Calculated properties

Crystal & Space group & Case & Functional & Remark & Result \\
\hline
gaseous CH2BrI⁻ & - & doublet, in loosely held pieces, anion of: bromoiodomethane & ωB97X-D3(BJ) & - & net Hirshfeld charge on the C atom -0.14 e; Hirshfeld atomic charge of each H 0.05 e; net Hirshfeld charge on the Br atom -0.08 e; net Hirshfeld charge on the I atom -0.88 e; integrated spin density on the C atom (Hirshfeld partitioning) 0.74; Hirshfeld spin population on each H atom 0.04 \\
O vacancy with two H inside, in amorphous InGaO (cation ratio In:Ga = 3:1) & - & n-type limit (E$_{F}$ at the CBM), references ½O$_{2}$ and ½H$_{2}$ & HISS & a learned potential made the glass; not checked against measurements & standard deviation of the site-dependent formation energy for the charge state q = +2 0.54 eV; standard deviation of the site-dependent formation energy for the charge state q = 0 0.29 eV \\
otherwise clean Si(001)-2×1, strained by +1.5% in its plane & - & reaction SiH2* → SiH* + H* (decomposition of an adsorbed fragment; the group's H moves to a surface Si atom that is two bonds from its site) bridging the two atoms of one dimer (Si and Si), 2.44 nm² cell & r2SCAN+rVV10 & this method missed its lab check on barriers; the path was followed in a higher electronic state & ΔE‡ 1.24 eV; E$_{a}$,rev 1.19 eV \\
Pca2₁ ZrO$_{2}$ with 3.12% Ba on cation sites, compensated by vacancies on 1.56% of O sites & - & (001) film, in-plane biaxial strain -3%, a single quasi-random Zr$_{31}$BaO$_{63}$ configuration & r2SCAN+rVV10 & - & Z*(Ba), mean 2.90 e; Z*(Zr), mean 5.36 e; Z*(O), mean -2.68 e \\
amorphous InGaZnO$_{4}$ quenched at 3 K/ps & - & Zn atom (with a share of the trapped electrons; neighbours O at 1.97, 2.04 and 2.16 Å; nearest metal Ga at 2.49 Å; 1.88 Å from the defect) at an O vacancy (charge 0; the missing O was bonded to 1 In, 1 Ga and 2 Zn; nearest metals Ga at 1.6 Å, Zn at 1.9 Å, Zn at 2.5 Å, In at 2.5 Å and Ga at 3.5 Å) & DFT (r2SCAN) & not checked against measurements; a learned potential made the glass; with the core hole its sign may differ & ΔE$_{B}$(Zn 1s, initial state) with respect to the pristine-film Zn average 0.27 eV; initial-state zinc 1s core-electron binding energy minus that of the same atom without the defect 0.29 eV \\
gas-phase reaction WOBr4 → WBr4 + O & - & - & r2SCAN+rVV10//PBE0-D3(BJ) & not checked against measurements & reaction enthalpy at 298 K 592.7 kJ mol⁻¹ \\
WOCl$_{4}$ adsorbed on the clean anatase TiO$_{2}$(101) surface & - & molecularly adsorbed at 0.86 per nm² & rev-vdW-DF2//r2SCAN+rVV10 & not checked against measurements; partly dissociated, with a bond stretched by over 18%; at best metastable, as a reacted form is lower in r2SCAN+rVV10 & adsorption energy, negative when adsorption is favourable -1.39 eV \\
polar orthorhombic hafnium(IV) oxide & Pca2$_{1}$ & F replacing O, charge 0, spin 1/2, on the O site with 3 Hf at a mean 2.10 Å, about C1 symmetry, nucleus: Hf with 6 O at 2.06 to 2.38 Å and 1 F at 2.19 Å, with the most spin & r2SCAN on HSE06 geometries & this charge is never the stable one; the electron may be partly the host's own & N↑ − N↓ in the atom's Voronoi cell 0.263 electrons \\
two-atom system of uncharged Lu and W in free space & - & pair potential normalized to the Coulomb repulsion of the bare nuclei, lowest electronic state obtained & scalar-relativistic r2SCAN & not checked against measurements & ratio of the interatomic potential to the unscreened nuclear Coulomb repulsion at 0.9 Å 0.00515; ratio of the interatomic potential to the unscreened nuclear Coulomb repulsion at 1 Å 0.00337 \\
4H-carborundum & - & carbon–silicon divacancy, Si at the h site, C at the k site, total moment 2 μB for q = 0 and 1 μB for q = -1, metastable geometry for q = -1 & DFT (r2SCAN) & the spin is unsure; such barriers missed their lab check, and real ones can be far lower & Marcus barrier for electron capture in charge state 0 0.40 eV; classical hole capture barrier at charge -1 from the configuration coordinate diagram 1.72 eV; Marcus barrier for hole capture in charge state -1 1.49 eV \\
cubic zinc-blende Ga$_{0.75}$Sc$_{0.25}$N with 2.08% of the cations substituted by B & - & stress-free, Ga$_{35}$Sc$_{12}$BN$_{48}$ SQS supercell, one configuration & r2SCAN+rVV10 & not checked against measurements & energy above the wurtzite phase 48.7 meV per formula unit \\
a Si dangling bond (backed by two O and one Si) near the interface of SiO2 on Si0.75Ge0.25(110) strained to Si & - & 1.4 Å into the amorphous SiO2 from interface 1, total charge 0, reaction: Si-H + HF → Si-F + H2 & DFT (r2SCAN) & one path at one site in one model; the products have a lower arrangement; not checked against measurements & E$_{a}$,rev 2.07 eV; energy of the final state relative to the initial state -0.62 eV \\
amorphous mixed oxide of indium, gallium and zinc in the atomic proportions 4:2:3 & - & Zn atom (bonded to 4 O at 1.87 to 2.35 Å), undefected host, quenched structure no. 6 & DFT (r2SCAN) & such values missed their lab check; a learned potential made the glass; the sign means little, as η is near 1 & QCC C_Q for Zn-67 -33.5 MHz; quadrupolar asymmetry 0.99 \\
amorphous oxide of In and Zn in the atomic ratio 1:1 & - & O atom (bonded to 2 In and 1 Zn at 2.05 to 2.14 Å), undefected host, quenched structure no. 1 & r2SCAN with semicore states & such values missed their lab check; a learned potential made the glass & ¹⁷O quadrupolar coupling constant C_Q 5.10 MHz \\
the reaction NH2N* → NH2* + N* on Ru(10-15) & - & - & rev-vdW-DF2 & this method missed its lab check & forward activation barrier from the adsorbed reactant 0.25 eV \\
amorphous mixed oxide of indium, gallium and zinc in the atomic proportions 3:1:2 & - & Zn atom (bonded to 4 O; 2.54 Å from the defect) at interstitial H (charge +1; as a hydroxyl; nearest metals Zn at 2.5 Å, In at 2.7 Å, Ga at 2.8 Å, Ga at 3.0 Å and In at 3.1 Å) & HSE06 on r2SCAN geometries & such values missed their lab check; a learned potential made the glass; the structure isn't a minimum in HSE06; the sign means little, as η is near 1 & QCC C_Q for Zn-67 22.7 MHz \\